crystal & symmetry & system & method & remark & result \\
\hline
GaF$_3$(01-12), fivefold site & - & ligand transfer F* + HI → I* + HF, which hands I to a top Ga atom (originally bonded to 5 F), cell area 2.01 nm² & RPBE//r2SCAN+rVV10 & r2SCAN+rVV10 missed its lab check on barriers; a barrierless path may exist; a lower path may exist; the saddle may be that of another motion & activation barrier (from the adsorbed state) 0.69 eV; transition-state energy (relative to the separated reactants) 0.52 eV; reverse barrier (from the adsorbed products) 0.01 eV \\
a-In–Ga–Zn–O with cation ratio In:Ga:Zn = 4:1:1 & - & O atom (bonded to 3 In and 2 Zn; 2.73 Å from the defect) at interstitial H (charge -1; as H on metal; nearest metals Ga at 1.6 Å, In at 2.0 Å, In at 3.1 Å, In at 3.3 Å and In at 3.4 Å) & HSE06 on r2SCAN geometries & such values missed their lab check; a learned potential made the glass; usually not the lowest form at this charge; includes a lasting rearrangement of the glass & quadrupole coupling C_Q of ¹⁷O -2.64 MHz \\
α-cristobalite SiO2(101) with 4.9 single silanols per nm² & - & band of the Hf-O stretch of OH bonded to Hf (one mode per cell) at the reacting site after the step Hf-O-H* + AlMe3 → Hf-O-AlMe2* + CH4 (earlier: HfCl4 binds at O-H and loses Cl as HCl, then H2O replaces the grafted group's Cl with OH, releasing HCl (three times)), 1.6 nm² cell & rev-vdW-DF2 & the product may have lower forms & mean length of the stretching bonds 1.988 Å \\
amorphous In-Ga-Zn oxide (In:Ga:Zn = 1:1:2) & - & Zn atom (bonded to 4 O; 3.51 Å from the defect) at an O vacancy (charge 0; the missing O was bonded to 1 In, 1 Ga and 2 Zn; nearest metals Ga at 1.6 Å, In at 1.6 Å, Zn at 2.7 Å, Zn at 2.9 Å and Ga at 3.1 Å) & r²SCAN & such values missed their lab check; a learned potential made the glass; the sign means little, as η is near 1 & quadrupole coupling C_Q of ⁶⁷Zn 18.8 MHz; field-gradient asymmetry η 0.92 \\
β-Si3N4(0001) with 6.0 NH2 and 6.0 NH per nm² & - & band of the rock of BH2 bonded to B and N (one mode per cell) at the reacting site after the step N-H* + B2H6 → N-B2H5* + H2, 1.5 nm² cell & r2SCAN+rVV10 & not checked against measurements; the product may have lower forms & infrared intensity (per cell, field normal to the surface) 0.3 km/mol \\
bare Ru(0001) surface & - & Hf atom (bonded to 4 O, and to Ru of the surface) of intact adsorbed Hf(OEt)4, coverage = 0.63/nm2 & r2SCAN ΔSCF on r2SCAN+rVV10 geometries & not checked against measurements; less sure for a transition metal in a compound & core-level Hf 4f7/2 binding-energy shift (relative to Hf bonded to 4 O in gaseous Hf(OEt)4, after adding the adsorbate-free surface's work function) -1.07 eV; initial-state part of the Hf 4f7/2 shift (relative to Hf bonded to 4 O in gaseous Hf(OEt)4, after adding the adsorbate-free surface's work function) 1.59 eV; final-state (screening) part of the Hf 4f7/2 shift (relative to Hf bonded to 4 O in gaseous Hf(OEt)4, after adding the adsorbate-free surface's work function) -2.66 eV \\
gaseous GaCl(OiPr) & - & name: chloro(isopropoxo)gallium & binary-encounter-Bethe (BEB) theory on G0W0 levels//ωB97X-D3(BJ) & this method missed its lab check & peak total electron-impact ionization cross section 16.7 Å² \\
Ge(110):H, one H on each top Ge atom, after substituting Br for 8.8 H per nm² & - & cell area 1.36 nm² & r2SCAN+rVV10 & a rebuilt layer, which a real surface needn't reach; from a provisional projection & mean Br-Ge ICOHP (added Br bonded to 1 Ge) -5.78 eV; mean Br-Ge bond order ICOBI (added Br bonded to 1 Ge) 0.91 \\
Si & Fd-3m, cubic & Cu on Si's site at the Frank partial of interstitial type, Burgers vector 1/3⟨111⟩, line along ⟨110⟩, fault plane (111), core structure: 5/7 ring, with every atom fourfold, one defect per 15.4 Å of line & r²SCAN & this method missed its lab check & binding energy to the dislocation (positive if they attract, charge -1) 2.12 eV \\
wurtzite GaN & - & Ge-on-Ga substitution paired with a N-site vacancy (Ge$_{\mathrm{Ga}}$–V$_{\mathrm{N}}$), net magnetization 1 μB (q = +1), 0 μB (q = 0) & DD-r2SCAN & such barriers missed their lab check, and real ones can be far lower & classical capture barrier from the configuration-coordinate curves (electron capture at charge +1) 0.04 eV; Marcus capture barrier (electron capture at charge +1) 0.04 eV; classical capture barrier from the configuration-coordinate curves (hole capture at charge 0) 2.34 eV; Marcus capture barrier (hole capture at charge 0) 1.90 eV \\
rearranged form of amorphous HfO2 with F, then modified (O replaced by 2 F: 3.3 per nm²) & - & recoil ejection of HfF from the surface, recoil group: whole HfF, direction: outward normal, Hf-F bonds to surface: 6, depth of group's Hf below highest atom: 1.82 Å, cell: 1.19 nm², temperature: 0 K & r2SCAN molecular dynamics & not checked against measurements; it probably comes clear as an ion, and the cost of making it neutral is counted; may be off, as the trajectory didn't conserve energy well; a learned potential made the glass; the threshold for a recoil of one of its atoms alone could be quite different & threshold recoil energy (at which the Hf leaves as HfF5) 15.8 eV \\
amorphous Al$_2$O$_3$ surface at a coverage of 7.2 OH per nm² & - & surface Al atom (bonded to 4 O; 3.0 Å below the adsorbate-free surface's top heavy atom) beside reacted Mo(NtBu)2(NMe2)2 (turned into C12H31MoN4 (with H from the slab, on O)), coverage = 0.45/nm2 & r2SCAN on r2SCAN+rVV10 geometries & one small patch, and a learned potential made the glass; the surface is metastable, as it has a lower form; other products may be lower & Bader charge of Al (ground state) 2.48 e; Bader charge of Al (with the core hole, counting its charge) 2.93 e \\
Cu(dmap)2 adsorbed on Al-terminated θ-CuAl2(001) precovered with 2.7 C2H5 per nm² & - & 1.83 nm² cell, dmap: 1-dimethylamino-2-propoxide & RPBE//rev-vdW-DF2 & the same calculation in rev-vdW-DF2 missed its lab check on clean surfaces; the surface itself rearranges; an adsorbed state may be short-lived & adsorption energy (negative if bound) -1.60 eV \\
gas-phase dissociation RhCp(CO)(thf) → RhCp(CO) + THF & - & thf: tetrahydrofuran & B2GP-PLYP-D3(BJ)//ωB97X-D3(BJ) & not checked against measurements; a ground state's spin is unsure & bond dissociation energy at 0 K 1.10 eV \\
unsupported (111) nanosheet comprising 6 cationic layers of m-Hf$_{0.5}$Zr$_{0.5}$O$_2$ (P21/c) & - & Hf and Zr in alternate planes, bare, doped with 1 La for Hf and 1 interstitial H per 49 Å² cell, dopants in the second cation layer & r2SCAN+rVV10 & this method missed its lab check & segregation energy from the film's middle (negative if favorable) -0.976 eV per La \\
polar orthorhombic Hf$_{0.5}$Zr$_{0.5}$O$_2$ (space group 29) with cation-site Zn at 3.12% and compensating O vacancies on 1.56% of the O sublattice & - & film orientation (001), 0% biaxial strain, single quasi-random Zr$_{16}$Hf$_{15}$ZnO$_{63}$ supercell, lowest unconstrained path located for switching 32 formula units & LDA & not checked against measurements; the path passes a structure below both polar states & switching barrier 34.6 meV per formula unit \\
a-In–Ga–Zn–O with cation ratio In:Ga:Zn = 1:4:1 & - & In atom (with a share of the trapped electrons; neighbours O at 2.19 and 2.22 Å; nearest metal Ga at 3.28 Å; 2.49 Å from the defect) at an O vacancy holding one H (charge -1; as H on metal; the missing O was bonded to 1 In and 2 Ga; nearest metals Ga at 1.8 Å, Ga at 2.0 Å, In at 2.5 Å, Zn at 3.3 Å and Ga at 3.4 Å) & LAK on r2SCAN geometries & such values missed their lab check, which had only other elements; a learned potential made the glass; it may ionize in a larger cell; metals trap two of the electrons, and in HSE06 such forms are almost never as stable as charge +1 & quadrupole coupling C_Q of ¹¹⁵In 326 MHz; field-gradient asymmetry η 0.68 \\
first transition state in the aqueous cleavage of the Si-Si bond of SiH(SiH3)(OH)-SiH3 (a cluster model of silicon) by water (helped by NH3) & - & 3 further explicit waters, etchant at 1 mol/L, associative path; at this point: Si-O forms and H transfer & B3LYP-D4/C-PCM & - & Si-Si distance (bond to the leaving group) 2.343 Å; magnitude of the imaginary frequency 905 cm-1; Si-O distance (forming bond) 2.356 Å; angle between the forming bond and the bond to the leaving group 80 degrees \\
W & Im-3m, cubic & Cr on W's site at the coherent twin boundary on (112) & PBEsol on r2SCAN geometries & not checked against measurements; the guest's magnetic state differs between sites; this method finds another magnetic state & segregation energy (on the site nearest the fault plane, negative if bound) 0.090 eV; segregation energy (on the lowest site near the fault, negative if bound) -0.110 eV \\
Zr in place of one Ir atom 0.8 Å below the Si-terminated IrSi(011) surface & - & axes b < a < c & RPBE on rescaled rev-vdW-DF2 geometries & the same calculation in rev-vdW-DF2 missed its lab check on pure metals & substitution energy (Zr taken from solid Zr, Ir returned to solid Ir) 0.22 eV \\
amorphous GaZnO_x (Ga/Zn = 1/2) & - & O atom (bonded to 1 Ga and 2 Zn; 2.85 Å from the defect) at an O vacancy holding one H (charge +1; as H on metal; the missing O was bonded to 1 Ga and 3 Zn; nearest metals Ga at 1.8 Å, Zn at 2.3 Å, Zn at 2.4 Å, Zn at 2.5 Å and Zn at 3.6 Å) & r²SCAN & such values missed their lab check; a learned potential made the glass & quadrupole coupling C_Q of ¹⁷O -4.36 MHz; field-gradient asymmetry η 0.83 \\
initial complex of MoBr$_4$ with SiH$_2$Cl$_2$ on the gas-phase ligand-exchange pathway to MoHBr$_3$ + SiHBrCl$_2$ & - & total spin 1 & ωB97M-V//ωB97X-D3(BJ) & not checked against measurements & enthalpy at 298 K relative to the separated reactants -11.2 kJ/mol \\
Cl diffusion along the Σ9 (221)[1-10] symmetric tilt grain boundary in fcc Rh & - & - & r²SCAN & this method missed its lab check & activation energy including any defect formation (along [1-10]) 1.24 eV; activation energy including any defect formation (along [11-4]) 1.88 eV; activation energy in the easiest direction minus the bulk's -1.50 eV; activation energy in the easiest direction minus the bulk's, plus the segregation energy -2.72 eV \\
SiO$_2$ on the polar planes of SiC (4H polytype) & - & Si atom (bonded to 4 C at 1.84 to 1.88 Å; bonded to the added C; 5.8 Å into the 4H-SiC from the interface at the Si face (0001) of 4H-SiC) at interstitial C (charge +1; spin moment 1 μB; 6.8 Å into the 4H-SiC from the interface at the Si face (0001) of 4H-SiC) in a stack & PBEsol ΔSCF on HSE06 geometries & atoms' shifts narrowly missed their lab check; one small model of the interface; the frozen core made Si's shifts 12% too large in test molecules & initial-state part of the Si 2p shift (relative to the mean line inside the 4H-SiC without the defect) 0.51 eV; final-state (screening) part of the Si 2p shift (relative to the mean line inside the 4H-SiC without the defect) -0.09 eV \\
a-Al$_2$O$_3$ on a-InGaZnO$_4$ & - & O atom (bonded to 1 H at 0.97 Å and 2 In at 2.15 to 2.22 Å; bonded to the added H; 6.9 Å into the amorphous InGaZnO4 from the interface) at W on Ga's site with added H (charge +4; 6.7 Å into the amorphous InGaZnO4 from the interface) in a stack & HSE06 ΔSCF & atoms' shifts narrowly missed their lab check; one small model of the interface; includes a wider rearrangement of the stack & core-level O 1s binding-energy shift (relative to the same atom without the defect) 2.48 eV \\
amorphous In-Zn oxide (In:Zn = 1:5) & - & O atom (bonded to 1 In and 3 Zn; 3.39 Å from the defect) at interstitial H (charge -1; as H on metal; nearest metals Zn at 1.6 Å, Zn at 1.7 Å, Zn at 2.4 Å, Zn at 2.5 Å and In at 3.1 Å) & HSE06 on r2SCAN geometries & such values missed their lab check; a learned potential made the glass; usually not the lowest form at this charge; the sign means little, as η is near 1 & quadrupole coupling C_Q of ¹⁷O -1.71 MHz \\
regular Si-Si bond with added 2 H near the interface of SiO$_2$ on Si$_{0.75}$Ge$_{0.25}$(001) strained to Si & - & 1.6 Å from interface 1 on the Si$_{0.75}$Ge$_{0.25}$ side & r²SCAN & one site in one model; the defect moves or rebonds away from this site; its depth differs with its charge; not checked against measurements & binding energy (positive if bound) relative to 2 free H atoms (charge +1 before and after) 4.94 eV \\
w-AlN & - & Sc-on-Al substitution paired with a Si-on-Al substitution (Sc$_{\mathrm{Al}}$–Si$_{\mathrm{Al}}$), charge 0, spin 1/2, about C1 symmetry, nucleus: Al with 4 N at 1.86 to 1.91 Å, 5.29 Å from the atom with the most spin & HSE & the isotropic part lacks core polarization & isotropic ²⁷Al hyperfine coupling a 31.1 MHz; axial ²⁷Al hyperfine coupling b (A∥ = a + 2b) 1.52 MHz \\
homogeneous gas reaction in which Ru(CH$_2$CHCHCH$_2$)(CO)$_2$ oxidatively adds H$_2$O to afford RuH(CH$_2$CHCHCH$_2$)(OH)(CO)$_2$ & - & - & ωB97X-D3(BJ) & - & Hirshfeld charge on the Ru in the first reactant 0.31 e; O-H distance (reacting bond in the second reactant) 0.96 Å; O-H Mayer bond order (reacting bond in the second reactant) 1.00; Hirshfeld charge on the O in the second reactant -0.33 e \\
a-In–Ga–Zn–O with cation ratio In:Ga:Zn = 1:3:6 & - & O atom (bonded to 1 In, 1 Ga and 1 Zn; 2.82 Å from the defect) at an O vacancy holding two H (charge +2; as one H on metal and a hydroxyl; the missing O was bonded to 4 Zn; nearest metals Zn at 1.8 Å, Zn at 2.1 Å, Zn at 2.7 Å, Zn at 2.9 Å and Ga at 3.5 Å) & r²SCAN & such values missed their lab check; a learned potential made the glass & quadrupole coupling C_Q of ¹⁷O 5.06 MHz; field-gradient asymmetry η 0.12 \\
cubic Y$_2$O$_3$ & - & Mn at an interstitial site (Mn$_{\mathrm{i}}$), at the chemical-potential limit giving the lowest formation energy, Δμ(Mn) = 0 eV (elemental reference) & r2SCAN with HSE06 band edges & a lower state may be missing; not checked against measurements & formation energy with Fermi level at valence band top (charge +2) -4.06 eV; formation energy with Fermi level at valence band top (charge +1) -0.12 eV; formation energy with Fermi level at valence band top (charge 0) 4.55 eV; formation energy with Fermi level at valence band top (charge -1) 9.47 eV; formation energy with Fermi level at valence band top (charge -2) 15.12 eV; formation energy with Fermi level in mid gap 1.59 eV \\
Ir(CH2CHCH2) adsorbed on Ir(100) & - & - & r2SCAN+rVV10//rev-vdW-DF2 & the same calculation in rev-vdW-DF2 missed its lab check & formation energy (against Ir(s), CH4(g) and H2(g)) 2.22 eV \\